Within PBEsol, Ni8ZnHg5Ge2 [Amm2] (remark: doubtful: the cell and its end members may not have kept one structure) is found to have a mixing energy relative to Ni4Zn3Ge and Ni4Hg3Ge in the I4/mmm structure of 28.65 meV per atom.